Computed values

crystal & method & enthalpy of reaction at 298 K [eV] \\
\hline
reaction Ru(C2H5)Cp(CO)2(g) + 14 H2O(g) → Ru(s) + 7 CO2(g) + 2 CO(g) + 19 H2(g) & CCSD(T) with measured sublimation enthalpies & 6.95 \\